First-principles data

[optPBE-vdW] La2Lu2SiGeO [P4/mmm], 2 + 2 superlattice (remark: doubtful: it includes the strain energy of another functional's geometry): formation energy = -1.44 eV/atom
[AM05] Cr2Rh [Fd-3m] (remark: doubtful: it includes the strain energy of another functional's geometry): formation energy = -0.01 eV/atom
[PBEsol+DMFT] Nb6TeS [Pm-3], 1 + 1 superlattice: largest lasting moment of a d shell in the paramagnet = 0.092 μB, largest instantaneous moment of a d shell = 1.727 μB, mass enhancement of the quasiparticles = 1.091
[HSE] SrPb2 [P-3m1]: volume = 35.1 Å³/atom
[LAK] zircon-type lanthanum vanadate (remark: doubtful: it includes the strain energy of another functional's geometry): formation energy = -3.39 eV/atom
[rVV10] Zr2MoWSe8 [Pm], 1 + 1 superlattice: density of states within about 0.4 eV of the Fermi level = 0.601 states/eV per atom
[HSE] Ni6MnBi [R-3m], 2 + 2 superlattice: net magnetic moment = 1.00 μB/atom
[PET-OMat-S+D3(BJ) (machine-learned potential)] Ca2Mg4Se3S3 [P2/c], 2 + 2 superlattice: bulk modulus = 67 GPa
[HSE03] BaFeCoP2 [I-4m2]: density of states within about 0.4 eV of the Fermi level = 0.299 states/eV per atom
[GGA-PBEsol] Fe2Ni5Pd5 [Pmma], 2 + 2 superlattice: density of states within about 0.4 eV of the Fermi level = 1.010 states/eV per atom, spin polarisation near the Fermi level = -52.05 %, largest spin moment on one atom = 3.096 μB
[r2SCAN+rVV10] LiCo2Si [Fm-3m]: density of states within about 0.4 eV of the Fermi level = 0.534 states/eV per atom
[GW (G0W0@HSE06)] Al2SeSBrCl [Pm], 1 + 1 superlattice: calculated band gap = 4.74 eV
[optB88-vdW] TaPtSe3Te [P3m1]: density of states within about 0.4 eV of the Fermi level = 0.356 states/eV per atom
[r2SCAN-L] NaAgCdSeS [P3m1], 2 + 2 superlattice: volume = 22.9 Å³/atom
[MS-B86bl] Nb6GeSb [Pm-3], 1 + 1 superlattice: density of states within about 0.4 eV of the Fermi level = 0.970 states/eV per atom
[r²SCAN] Cu2CdGeS4 [I-42m]: mean electron effective mass = 0.14 m_e